{"compound": "garnet-type Na1.5Li1.5FeF6", "method": "r2SCAN+U", "⟨V_Bader⟩(Na) [Å3]": 8.2, "⟨V_Bader⟩(Li) [Å3]": 2.9, "⟨V_Bader⟩(Fe) [Å3]": 7.2, "⟨V_Bader⟩(F) [Å3]": 15.4}
{"compound": "Zr6Co2Sn", "space_group": "Immm, #71", "method": "r2SCAN", "⟨V_Bader⟩(Zr) [Å3]": 18.6, "⟨V_Bader⟩(Co) [Å3]": 20.8, "⟨V_Bader⟩(Sn) [Å3]": 30.4}
{"compound": "Pd8AuAl2", "space_group": "C2/m, #12", "method": "r2SCAN", "⟨V_Bader⟩(Pd) [Å3]": 16.8, "⟨V_Bader⟩(Au) [Å3]": 17.8, "⟨V_Bader⟩(Al) [Å3]": 5.9}
{"compound": "Li4TiSnO6", "space_group": "C2, #5", "method": "r2SCAN", "⟨V_Bader⟩(Li) [Å3]": 3.0, "⟨V_Bader⟩(Ti) [Å3]": 6.7, "⟨V_Bader⟩(Sn) [Å3]": 9.6, "⟨V_Bader⟩(O) [Å3]": 14.1}
{"compound": "VCu5Al2", "space_group": "P4/mmm, #123", "method": "r2SCAN", "⟨V_Bader⟩(V) [Å3]": 10.8, "⟨V_Bader⟩(Cu) [Å3]": 14.8, "⟨V_Bader⟩(Al) [Å3]": 8.0}
{"compound": "C22H30CuN4O14S2", "space_group": "P-1, #2", "method": "r2SCAN+rVV10", "⟨V_Bader⟩(N) [Å3]": 11.9, "⟨V_Bader⟩(H) [Å3]": 3.9, "⟨V_Bader⟩(Cu) [Å3]": 9.3, "⟨V_Bader⟩(C) [Å3]": 9.9, "⟨V_Bader⟩(O) [Å3]": 17.6, "⟨V_Bader⟩(S) [Å3]": 5.0}
{"compound": "C19H15NOS2", "space_group": "P21, #4", "method": "r2SCAN+rVV10", "⟨V_Bader⟩(C) [Å3]": 10.6, "⟨V_Bader⟩(H) [Å3]": 6.4, "⟨V_Bader⟩(O) [Å3]": 18.3, "⟨V_Bader⟩(N) [Å3]": 14.5, "⟨V_Bader⟩(S) [Å3]": 25.1}
{"compound": "Cu4In", "space_group": "Imma, #74", "method": "r2SCAN", "⟨V_Bader⟩(Cu) [Å3]": 12.7, "⟨V_Bader⟩(In) [Å3]": 16.4}
{"compound": "Mn2Zn6Al", "space_group": "Fmmm, #69", "method": "r2SCAN", "⟨V_Bader⟩(Mn) [Å3]": 13.6, "⟨V_Bader⟩(Zn) [Å3]": 14.6, "⟨V_Bader⟩(Al) [Å3]": 11.4}
{"compound": "La4NiIn", "space_group": "C2/c, #15", "method": "r2SCAN", "⟨V_Bader⟩(La) [Å3]": 30.5, "⟨V_Bader⟩(Ni) [Å3]": 22.8, "⟨V_Bader⟩(In) [Å3]": 40.6}
{"compound": "AlS", "space_group": "Pnnm", "method": "r2SCAN", "⟨V_Bader⟩(Al) [Å3]": 8.7, "⟨V_Bader⟩(S) [Å3]": 34.0}
{"compound": "Th2RuIr3Si4", "space_group": "P-4m2, #115", "method": "r2SCAN", "⟨V_Bader⟩(Th) [Å3]": 20.2, "⟨V_Bader⟩(Ru) [Å3]": 18.4, "⟨V_Bader⟩(Ir) [Å3]": 22.9, "⟨V_Bader⟩(Si) [Å3]": 11.4}
{"compound": "PdCu6Au", "space_group": "P-6m2, #187", "method": "r2SCAN", "⟨V_Bader⟩(Pd) [Å3]": 16.1, "⟨V_Bader⟩(Cu) [Å3]": 11.3, "⟨V_Bader⟩(Au) [Å3]": 17.9}
{"compound": "Cu6Zn8Ge", "space_group": "R-3, #148", "method": "r2SCAN", "⟨V_Bader⟩(Cu) [Å3]": 13.3, "⟨V_Bader⟩(Zn) [Å3]": 14.5, "⟨V_Bader⟩(Ge) [Å3]": 16.9}
{"compound": "C18H16N2S2", "space_group": "P21/c, #14", "method": "r2SCAN+rVV10", "⟨V_Bader⟩(C) [Å3]": 10.2, "⟨V_Bader⟩(H) [Å3]": 6.0, "⟨V_Bader⟩(N) [Å3]": 16.3, "⟨V_Bader⟩(S) [Å3]": 25.1}
{"compound": "Mg4Pd9Al24", "space_group": "P-1", "method": "r2SCAN", "⟨V_Bader⟩(Mg) [Å3]": 6.6, "⟨V_Bader⟩(Pd) [Å3]": 35.1, "⟨V_Bader⟩(Al) [Å3]": 11.5}